Simulation summary

We ran GGA-PBE on AlTaO4 (P-4m2, tetragonal) and found that its mass density is 7.456 g cm⁻³, its mean nearest-neighbour (NN) spacing is 1.916 Å, its lattice constant a is 3.410 Å, its c is 5.209 Å and its average Al-site bond length (4 nearest neighbors) is 1.918 Å. Measurements on AlTaO4 (alumotantite, Pbcn) find a density of 7.47 g/cm³.